Relaxed structures from a DFT study of these cases:
- butanethiol adsorbed on bare NiAl(110)
- the reaction BuSH → SBu* + H* (by S-H scission; BuSH = butanethiol) on bare NiAl(110)
- the reaction BuSH → SH* + C4H9* (BuSH = butanethiol) on bare NiAl(110)

They can include metastable forms and reference structures, such as a clean host or a free molecule. Learned potentials proposed many of the starting structures, and made any amorphous part.

A slab (Al32C4H10Ni32S), relaxed in r2SCAN+rVV10 with the first 32 atoms held:
79
Lattice="11.4299 0 0 -5.7149 8.0822 0 0 0 27.5" pbc="T T F"
Al 1.429 0 6
Al 4.286 0 6
Al 7.144 0 6
Al 10.001 0 6
Ni 0 2.021 6
Ni 2.858 2.021 6
Ni 5.715 2.021 6
Ni 8.572 2.021 6
Al -1.429 4.041 6
Al 1.429 4.041 6
Al 4.286 4.041 6
Al 7.144 4.041 6
Ni -2.858 6.062 6
Ni 0 6.062 6
Ni 2.858 6.062 6
Ni 5.715 6.062 6
Ni 0 0 8.021
Ni 2.858 0 8.021
Ni 5.715 0 8.021
Ni 8.572 0 8.021
Al -1.429 2.021 8.021
Al 1.429 2.021 8.021
Al 4.286 2.021 8.021
Al 7.144 2.021 8.021
Ni -2.858 4.041 8.021
Ni 0 4.041 8.021
Ni 2.858 4.041 8.021
Ni 5.715 4.041 8.021
Al -4.286 6.062 8.021
Al -1.429 6.062 8.021
Al 1.429 6.062 8.021
Al 4.286 6.062 8.021
Al 4.287 0 10.04
Al 10 0.006 10.039
Ni 0.005 2.023 10.004
Ni 2.857 2.018 10.005
Ni 5.716 2.017 10.004
Ni 8.567 2.023 10.006
Al -1.429 4.042 10.039
Al 1.427 4.044 10.03
Al 4.287 4.037 10.04
Al 7.146 4.045 10.03
Ni -2.856 6.063 10.005
Ni 0 6.062 10.006
Ni 2.874 6.061 10.039
Ni 5.697 6.062 10.035
Al -4.283 8.08 10.031
Al 1.426 8.08 10.033
Ni 0.008 0.008 11.93
Ni 2.858 0.006 11.943
Ni 5.716 0.006 11.942
Ni 8.565 0.008 11.936
Ni 0.004 4.041 11.94
Ni 2.849 4.04 11.927
Ni 5.726 4.044 11.93
Ni 8.568 4.039 11.944
Al -1.426 2.024 12.108
Al 1.431 2.023 12.128
Al 4.287 2.028 12.129
Al 7.138 2.025 12.123
Al -4.27 6.068 12.105
Al -1.429 6.063 12.126
Al 1.412 6.065 12.114
Al 4.283 6.07 12.259
H 8.861 0.396 14.719
H 5.602 7.861 14.702
S 4.254 5.877 14.813
H 5.395 5.161 14.859
H -0.828 2.106 15.212
H 8.199 2.809 15.263
C 4.897 7.471 15.444
C 9.449 0.345 15.646
C 9.934 1.746 16.005
C 8.782 2.724 16.185
H -2.284 3.722 16.436
H 5.426 7.268 16.377
H 3.063 8.046 16.422
H -0.89 1.703 16.917
H 8.108 2.398 16.98

A slab (Al32C4H10Ni32S), relaxed in r2SCAN+rVV10 with the first 32 atoms held:
79
Lattice="11.4299 0 0 -5.7149 8.0822 0 0 0 27.5" pbc="T T F"
Al 1.429 0 6
Al 4.286 0 6
Al 7.144 0 6
Al 10.001 0 6
Ni 0 2.021 6
Ni 2.858 2.021 6
Ni 5.715 2.021 6
Ni 8.572 2.021 6
Al -1.429 4.041 6
Al 1.429 4.041 6
Al 4.286 4.041 6
Al 7.144 4.041 6
Ni -2.858 6.062 6
Ni 0 6.062 6
Ni 2.858 6.062 6
Ni 5.715 6.062 6
Ni 0 0 8.021
Ni 2.858 0 8.021
Ni 5.715 0 8.021
Ni 8.572 0 8.021
Al -1.429 2.021 8.021
Al 1.429 2.021 8.021
Al 4.286 2.021 8.021
Al 7.144 2.021 8.021
Ni -2.858 4.041 8.021
Ni 0 4.041 8.021
Ni 2.858 4.041 8.021
Ni 5.715 4.041 8.021
Al -4.286 6.062 8.021
Al -1.429 6.062 8.021
Al 1.429 6.062 8.021
Al 4.286 6.062 8.021
Al 1.426 0.003 10.032
Al 4.286 0.005 10.031
Al 10.005 -0.001 10.032
Ni -0.009 2.03 10.003
Ni 2.852 2.035 10.036
Ni 5.725 2.029 9.996
Ni 8.576 2.012 10.015
Al -1.438 4.041 10.031
Al 7.157 4.041 10.028
Ni -2.857 6.069 10.013
Ni -0.013 6.056 9.996
Ni 2.859 6.055 10.033
Ni 5.727 6.055 9.999
Al 1.427 8.081 10.031
Al 1.453 4.044 10.089
Al 4.262 4.043 10.085
Ni 0.001 -0.001 11.946
Ni 2.857 0.011 11.942
Ni 5.713 0.004 11.941
Ni -0.048 4.041 11.935
Ni 5.769 4.044 11.929
Ni 2.857 8.07 11.943
Ni -2.858 4.043 11.951
Al 1.391 1.995 12.084
Al 4.319 2.005 12.062
Al 7.151 2.012 12.128
Al 9.993 2.013 12.143
Al -4.278 6.072 12.139
Al -1.435 6.072 12.141
Al 1.388 6.086 12.065
Al 4.322 6.084 12.072
Ni 2.861 4.041 12.209
S 2.728 4.111 14.455
H 5.13 4.181 14.621
H 4.254 1.745 14.68
H 2.631 5.42 14.776
H 6.622 2.352 15.195
H 0.175 8.039 15.235
C 4.343 3.814 15.288
C 4.511 2.332 15.574
C 5.941 1.987 15.974
C 6.132 0.489 16.159
H 4.338 4.403 16.206
H 3.803 2.016 16.346
H 7.166 0.253 16.42
H 6.21 2.525 16.89
H 5.486 0.101 16.95

A slab (Al32C4H10Ni32S), relaxed in r2SCAN+rVV10 with the first 32 atoms held:
79
Lattice="11.4299 0 0 -5.7149 8.0822 0 0 0 27.5" pbc="T T F"
Al 1.429 0 6
Al 4.286 0 6
Al 7.144 0 6
Al 10.001 0 6
Ni 0 2.021 6
Ni 2.858 2.021 6
Ni 5.715 2.021 6
Ni 8.572 2.021 6
Al -1.429 4.041 6
Al 1.429 4.041 6
Al 4.286 4.041 6
Al 7.144 4.041 6
Ni -2.858 6.062 6
Ni 0 6.062 6
Ni 2.858 6.062 6
Ni 5.715 6.062 6
Ni 0 0 8.021
Ni 2.858 0 8.021
Ni 5.715 0 8.021
Ni 8.572 0 8.021
Al -1.429 2.021 8.021
Al 1.429 2.021 8.021
Al 4.286 2.021 8.021
Al 7.144 2.021 8.021
Ni -2.858 4.041 8.021
Ni 0 4.041 8.021
Ni 2.858 4.041 8.021
Ni 5.715 4.041 8.021
Al -4.286 6.062 8.021
Al -1.429 6.062 8.021
Al 1.429 6.062 8.021
Al 4.286 6.062 8.021
Al 1.426 0.001 10.03
Al 4.29 0 10.031
Ni -0.012 2.026 9.995
Ni 2.862 2.029 10.029
Ni 5.728 2.028 9.999
Ni 8.568 2.013 10.011
Al -1.437 4.041 10.034
Al 7.155 4.043 10.029
Ni 2.857 6.048 10.043
Ni -2.858 6.07 10.014
Ni -0.008 6.054 10.001
Ni 5.724 6.055 9.998
Al 1.427 8.077 10.032
Al 4.286 8.078 10.031
Al 1.451 4.04 10.086
Al 4.264 4.042 10.08
Ni -0.001 0.004 11.941
Ni 2.857 0.012 11.941
Ni -0.042 4.04 11.944
Ni 5.761 4.04 11.928
Ni 0.002 8.079 11.945
Ni 2.854 8.067 11.943
Ni 8.572 4.04 11.952
Al 1.394 1.997 12.053
Al 4.324 1.989 12.064
Al 7.15 2.011 12.142
Al 9.988 2.009 12.122
Al -4.281 6.07 12.14
Al -1.44 6.071 12.132
Al 1.392 6.081 12.082
Al 4.328 6.088 12.081
Ni 2.868 4.025 12.197
S 3.046 4.097 14.426
H 0.21 3.93 14.482
H 4.197 3.468 14.741
H 1.901 2.007 14.826
H -2.213 3.566 15.16
H -0.513 1.717 15.29
C 1.925 2.967 15.351
C 0.541 3.575 15.47
C -0.478 2.565 15.985
C -1.866 3.176 16.122
H 0.575 4.455 16.12
H 2.386 2.817 16.33
H 8.838 2.438 16.464
H -1.863 4.004 16.834
H -0.146 2.158 16.947

A slab (Al32C4H10Ni32S), relaxed in r2SCAN+rVV10 with the first 32 atoms held:
79
Lattice="11.4299 0 0 -5.7149 8.0822 0 0 0 27.5" pbc="T T F"
Al 1.429 0 6
Al 4.286 0 6
Al 7.144 0 6
Al 10.001 0 6
Ni 0 2.021 6
Ni 2.858 2.021 6
Ni 5.715 2.021 6
Ni 8.572 2.021 6
Al -1.429 4.041 6
Al 1.429 4.041 6
Al 4.286 4.041 6
Al 7.144 4.041 6
Ni -2.858 6.062 6
Ni 0 6.062 6
Ni 2.858 6.062 6
Ni 5.715 6.062 6
Ni 0 0 8.021
Ni 2.858 0 8.021
Ni 5.715 0 8.021
Ni 8.572 0 8.021
Al -1.429 2.021 8.021
Al 1.429 2.021 8.021
Al 4.286 2.021 8.021
Al 7.144 2.021 8.021
Ni -2.858 4.041 8.021
Ni 0 4.041 8.021
Ni 2.858 4.041 8.021
Ni 5.715 4.041 8.021
Al -4.286 6.062 8.021
Al -1.429 6.062 8.021
Al 1.429 6.062 8.021
Al 4.286 6.062 8.021
Al 1.429 0 10.04
Al 7.145 0.006 10.039
Ni 0 2.017 10.003
Ni 2.859 2.018 10.006
Ni 5.71 2.023 10.005
Ni 8.577 2.023 10.006
Al -1.431 4.044 10.03
Al 1.429 4.037 10.04
Al 4.289 4.044 10.031
Al 7.144 4.043 10.04
Ni -2.859 6.062 10.005
Ni 0.018 6.062 10.037
Ni 2.841 6.061 10.039
Ni 5.715 6.063 10.006
Al -1.432 8.08 10.031
Al 4.288 8.08 10.033
Ni -0.001 0.005 11.942
Ni 2.858 0.007 11.943
Ni 5.707 0.008 11.93
Ni 8.578 0.008 11.937
Ni -2.853 4.04 11.944
Ni -0.011 4.044 11.929
Ni 2.867 4.04 11.928
Ni 5.712 4.042 11.942
Al -1.423 2.024 12.121
Al 1.427 2.028 12.13
Al 4.285 2.024 12.129
Al 7.141 2.024 12.11
Al -4.286 6.063 12.125
Al -1.445 6.067 12.105
Al 4.303 6.066 12.115
Al 1.432 6.07 12.259
H 8.321 0.354 14.719
H 0.14 7.866 14.691
H 0.289 5.166 14.849
S 1.447 5.856 14.811
H 6.613 2.099 15.208
H 9.023 2.757 15.264
C 0.833 7.464 15.438
C 7.728 0.314 15.644
C 7.27 1.724 16.002
C 8.441 2.678 16.186
H 8.098 3.681 16.446
H 0.296 7.273 16.368
H 2.674 8.001 16.422
H 6.661 1.692 16.912
H 9.112 2.332 16.977

A slab (Al32C4H10Ni32S), relaxed in r2SCAN+rVV10 with the first 32 atoms held:
79
Lattice="11.4299 0 0 -5.7149 8.0822 0 0 0 27.5" pbc="T T F"
Al 1.429 0 6
Al 4.286 0 6
Al 7.144 0 6
Al 10.001 0 6
Ni 0 2.021 6
Ni 2.858 2.021 6
Ni 5.715 2.021 6
Ni 8.572 2.021 6
Al -1.429 4.041 6
Al 1.429 4.041 6
Al 4.286 4.041 6
Al 7.144 4.041 6
Ni -2.858 6.062 6
Ni 0 6.062 6
Ni 2.858 6.062 6
Ni 5.715 6.062 6
Ni 0 0 8.021
Ni 2.858 0 8.021
Ni 5.715 0 8.021
Ni 8.572 0 8.021
Al -1.429 2.021 8.021
Al 1.429 2.021 8.021
Al 4.286 2.021 8.021
Al 7.144 2.021 8.021
Ni -2.858 4.041 8.021
Ni 0 4.041 8.021
Ni 2.858 4.041 8.021
Ni 5.715 4.041 8.021
Al -4.286 6.062 8.021
Al -1.429 6.062 8.021
Al 1.429 6.062 8.021
Al 4.286 6.062 8.021
Al 1.427 0.005 10.034
Al 4.287 0.004 10.03
Al 7.141 0.001 10.03
Al 10.005 0.001 10.03
Ni -0.01 2.028 10
Ni 2.859 2.031 10.041
Ni 5.724 2.03 9.998
Ni 8.572 2.015 10.014
Al -1.439 4.042 10.032
Al 7.154 4.042 10.032
Ni -2.859 6.071 10.015
Ni -0.012 6.055 9.995
Ni 2.86 6.054 10.034
Ni 5.726 6.056 10
Al 1.452 4.04 10.082
Al 4.263 4.042 10.083
Ni 2.86 0.017 11.943
Ni 5.715 0 11.94
Ni 11.426 0.002 11.945
Ni -0.042 4.043 11.936
Ni 5.756 4.043 11.933
Ni 2.858 8.075 11.937
Ni -2.857 4.044 11.952
Al 1.389 2 12.077
Al 4.329 1.997 12.079
Al 7.15 2.015 12.139
Al 9.993 2.016 12.139
Al -4.28 6.072 12.141
Al -1.436 6.072 12.134
Al 1.391 6.084 12.057
Al 4.324 6.09 12.074
Ni 2.857 4.065 12.195
S 2.999 3.869 14.418
H 1.66 6.468 14.586
H 0.686 4.091 14.752
H 3.868 4.785 14.9
H 5.883 0.309 15.194
C 1.528 4.455 15.35
H -0.674 6.046 15.357
C 1.459 5.957 15.538
C 0.095 6.407 16.05
H 2.25 6.285 16.222
C 0.003 7.922 16.168
H 1.531 3.926 16.305
H 4.735 0.151 16.523
H 6.468 0.229 16.86
H -0.113 5.933 17.016

A slab (Al32C4H10Ni32S), relaxed in r2SCAN+rVV10 with the first 32 atoms held:
79
Lattice="11.4299 0 0 -5.7149 8.0822 0 0 0 27.5" pbc="T T F"
Al 1.429 0 6
Al 4.286 0 6
Al 7.144 0 6
Al 10.001 0 6
Ni 0 2.021 6
Ni 2.858 2.021 6
Ni 5.715 2.021 6
Ni 8.572 2.021 6
Al -1.429 4.041 6
Al 1.429 4.041 6
Al 4.286 4.041 6
Al 7.144 4.041 6
Ni -2.858 6.062 6
Ni 0 6.062 6
Ni 2.858 6.062 6
Ni 5.715 6.062 6
Ni 0 0 8.021
Ni 2.858 0 8.021
Ni 5.715 0 8.021
Ni 8.572 0 8.021
Al -1.429 2.021 8.021
Al 1.429 2.021 8.021
Al 4.286 2.021 8.021
Al 7.144 2.021 8.021
Ni -2.858 4.041 8.021
Ni 0 4.041 8.021
Ni 2.858 4.041 8.021
Ni 5.715 4.041 8.021
Al -4.286 6.062 8.021
Al -1.429 6.062 8.021
Al 1.429 6.062 8.021
Al 4.286 6.062 8.021
Al 1.426 0.004 10.032
Al 7.146 0.003 10.032
Al 10.002 0.002 10.039
Ni 0 2.021 10.006
Ni 2.877 2.021 10.041
Ni 5.698 2.02 10.035
Ni 8.571 2.021 10.006
Al -1.43 4.041 10.039
Al 1.428 4.038 10.03
Al 4.287 4.046 10.04
Al 7.145 4.039 10.031
Ni -2.864 6.061 10.007
Ni 0.003 6.059 10.003
Ni 2.859 6.067 10.001
Ni 5.717 6.064 10.008
Al -1.428 8.076 10.04
Ni 0.003 4.044 11.94
Ni 2.85 4.042 11.927
Ni 5.721 4.041 11.932
Ni 8.568 4.042 11.943
Ni -2.865 8.078 11.934
Ni 0.007 8.076 11.936
Ni 2.857 8.078 11.941
Ni 5.714 8.077 11.943
Al -1.429 2.02 12.126
Al 1.411 2.018 12.112
Al 7.158 2.02 12.11
Al -1.432 6.059 12.112
Al 1.433 6.058 12.111
Al 4.286 6.057 12.131
Al 7.142 6.06 12.131
Al 4.29 2.013 12.264
H 0.077 7.923 14.56
H 3.29 0.014 14.825
S 4.088 2.219 14.801
H 5.367 2.487 15.129
H 1.303 5.732 15.114
H -1.208 5.922 15.235
C 3.989 0.526 15.497
C -0.396 7.884 15.551
C -0.566 6.427 15.968
C 0.766 5.698 16.067
H 5.997 0.317 16.243
H 0.626 4.646 16.32
H 3.526 0.609 16.481
H 1.41 6.15 16.825
H -1.096 6.375 16.926

A slab (Al32C4H10Ni32S), relaxed in r2SCAN+rVV10 with the first 32 atoms held:
79
Lattice="11.4299 0 0 -5.7149 8.0822 0 0 0 27.5" pbc="T T F"
Al 1.429 0 6
Al 4.286 0 6
Al 7.144 0 6
Al 10.001 0 6
Ni 0 2.021 6
Ni 2.858 2.021 6
Ni 5.715 2.021 6
Ni 8.572 2.021 6
Al -1.429 4.041 6
Al 1.429 4.041 6
Al 4.286 4.041 6
Al 7.144 4.041 6
Ni -2.858 6.062 6
Ni 0 6.062 6
Ni 2.858 6.062 6
Ni 5.715 6.062 6
Ni 0 0 8.021
Ni 2.858 0 8.021
Ni 5.715 0 8.021
Ni 8.572 0 8.021
Al -1.429 2.021 8.021
Al 1.429 2.021 8.021
Al 4.286 2.021 8.021
Al 7.144 2.021 8.021
Ni -2.858 4.041 8.021
Ni 0 4.041 8.021
Ni 2.858 4.041 8.021
Ni 5.715 4.041 8.021
Al -4.286 6.062 8.021
Al -1.429 6.062 8.021
Al 1.429 6.062 8.021
Al 4.286 6.062 8.021
Al 4.288 0.012 10.024
Al 7.148 0.023 10.016
Ni 0.014 2.011 10.015
Ni 2.835 1.996 10.004
Al -1.396 4.046 10.009
Al 1.425 4.045 10.027
Al 4.241 4.043 10.017
Ni 0.012 6.085 10.011
Ni 2.836 6.088 9.999
Al -4.287 8.07 10.016
Al 4.286 8.08 10.024
Ni 5.714 2.047 10.056
Ni 8.588 2.061 10.071
Al 7.148 4.045 10.1
Ni -2.842 6.036 10.068
Ni 5.716 6.04 10.051
Ni 5.74 0.04 11.938
Ni 8.556 0.018 11.941
Ni 5.731 8.044 11.936
Ni -2.875 8.068 11.938
Ni 0.038 4.036 11.985
Ni 2.786 4.045 11.954
Ni 5.46 4.03 11.999
Al -1.355 1.925 12.104
Al 1.429 1.999 12.146
Al 4.212 1.988 12.123
Al 7.148 2.002 12.099
Ni -2.541 4.024 12.082
Al -4.287 6.097 12.097
Al 1.434 6.088 12.139
Al 4.215 6.094 12.112
Al -1.358 6.162 12.09
H -1.233 4.403 13
S 7.123 4.083 13.423
H 4.876 4.486 15.22
H 5.808 5.973 15.242
C 6.996 4.189 15.264
H 6.978 3.156 15.619
H 7.92 4.667 15.595
C 5.758 4.962 15.664
C 5.595 5.047 17.179
H 3.448 5.348 17.16
H 4.38 6.842 17.172
H 5.55 4.036 17.597
H 6.48 5.525 17.614
C 4.343 5.825 17.565
H 4.231 5.887 18.649

A slab (Al32C4H10Ni32S), relaxed in r2SCAN+rVV10 with the first 32 atoms held:
79
Lattice="11.4299 0 0 -5.7149 8.0822 0 0 0 27.5" pbc="T T F"
Al 1.429 0 6
Al 4.286 0 6
Al 7.144 0 6
Al 10.001 0 6
Ni 0 2.021 6
Ni 2.858 2.021 6
Ni 5.715 2.021 6
Ni 8.572 2.021 6
Al -1.429 4.041 6
Al 1.429 4.041 6
Al 4.286 4.041 6
Al 7.144 4.041 6
Ni -2.858 6.062 6
Ni 0 6.062 6
Ni 2.858 6.062 6
Ni 5.715 6.062 6
Ni 0 0 8.021
Ni 2.858 0 8.021
Ni 5.715 0 8.021
Ni 8.572 0 8.021
Al -1.429 2.021 8.021
Al 1.429 2.021 8.021
Al 4.286 2.021 8.021
Al 7.144 2.021 8.021
Ni -2.858 4.041 8.021
Ni 0 4.041 8.021
Ni 2.858 4.041 8.021
Ni 5.715 4.041 8.021
Al -4.286 6.062 8.021
Al -1.429 6.062 8.021
Al 1.429 6.062 8.021
Al 4.286 6.062 8.021
Al 1.438 0 10.007
Al 4.292 0.017 10.01
Al 7.144 0.03 10.03
Al 9.995 0.013 10.007
Ni -0.003 2.033 10.022
Ni 8.577 2.032 10.013
Ni 2.852 2.056 10.023
Ni 5.72 2.064 10.049
Al -1.419 4.048 10.04
Al 1.413 4.056 10.013
Ni -2.842 6.066 9.989
Ni 5.701 6.078 10.017
Al 4.287 4.058 10.077
Al 7.128 4.055 10.078
Ni 0.02 6.067 10.053
Ni 2.847 6.06 10.068
Ni 5.701 0.035 11.929
Ni 8.611 0.012 11.931
Ni -2.818 4.057 11.94
Ni -2.841 8.07 11.92
Ni 5.7 8.072 11.898
Ni 2.75 3.912 11.967
Ni -0.032 4.027 12.024
Al -4.25 6.083 12.046
Al 1.416 1.903 12.065
Al 4.283 1.988 12.091
Al 7.163 2.035 12.133
Al 9.993 2.013 12.141
Ni 5.675 4.079 12.109
Al -1.447 6.094 12.107
Al 4.321 6.067 12.136
Al 1.424 6.197 12.141
H 0.223 3.901 13.663
S 1.593 4.536 13.763
C 5.144 4.894 13.96
H 4.33 5.633 14.167
H 4.688 3.977 14.341
H 6.765 6.252 14.477
H 7.111 4.559 14.776
C 6.318 5.311 14.843
C 5.919 5.524 16.302
H 5.134 6.287 16.349
H 5.476 4.598 16.686
H -3.896 6.877 16.811
H -3.54 5.181 17.139
C 7.103 5.939 17.166
H 6.808 6.079 18.207
